DFT results

| Compound | Space group | Case | Theory | Remark | Result |
|---|---|---|---|---|---|
| Na2Fe2OSe2 | I4/mmm | (100) surface, 6.0 Å film | PET-OMat-S (machine-learned potential) | - | surface energy 0.67 J/m2 |
| La4AuBr5 | C2/m | point defect I(Br) (site 2 of 3), 1 in every 15 substituted | HSEsol | - | density of states within about 0.4 eV of the Fermi level 0.405 states/eV per atom |
| Au3Ag5In4 | P3m1 | point defect Au(Ag)^{0} (next to 6 Ag and 6 In), supercell size: 48 atoms, reference: pure elements | SevenNet-0 (machine-learned potential) | - | formation energy -0.38 eV |
| ThZrTiO6 | Cm | - | PBEsol | - | static dielectric constant 35.4 |
| o-HfO2 | Pca21 | point defect Sn(Hf), 1 in every 8 substituted | optB88-vdW | doubtful: it includes the strain energy of another functional's geometry | substitution energy 6.35 eV |
| Ba3In5 | P63/mmc | point defect Ga(In) (3-fold site), 1 in every 20 substituted | r2SCAN+SOC | doubtful: it includes the strain energy of another functional's geometry | substitution energy 0.24 eV |
| Mg2CdS3 | Fdd2 | (010) slab, film 18.1 angstroms in thickness | r2SCAN | - | ionization energy 6.60 eV |
| Co4ZnGa3 | P4/mmm | (110) slab, film 10.0 angstroms in thickness | LDA | - | density of states within about 0.2 eV of the Fermi level 0.918 states/eV per atom |
| Zr3Pt3AlGa2 | Amm2 | - | PET-OMAD-S (machine-learned potential) | - | shear modulus (Hill average) 57.02 GPa; Young's modulus (Hill average) 152.3 GPa; highest zone-centre vibration of the computed cell 311.3 cm⁻¹; Poisson's ratio (Hill average) 0.336; longitudinal speed of sound in a polycrystal 4.591 km/s; transverse speed of sound in a polycrystal 2.283 km/s |
| RbScIn2Cl6 | R3 | point defect Zn(In) (site 2 of 2), 1 in every 6 substituted | HISS | - | computed gap between filled and empty levels 1.567 eV; net spin moment of the cell 1 μB; largest spin moment on one atom 0.403 μB |
| HfNbMn2 | Fm-3m | - | r2SCAN | - | density of states within about 0.4 eV of the Fermi level 0.724 states/eV per atom; spin polarisation near the Fermi level -55.77 %; largest spin moment on one atom 0.663 μB |
| Ti2Rh8Zn3InGa2 | I4/mmm | - | r2SCAN | - | density of states within about 0.4 eV of the Fermi level 0.238 states/eV per atom; energy of mixing from TiRh4Zn2Ga and TiRh4In2Ga in the P4/mmm structure 5.612 meV/atom |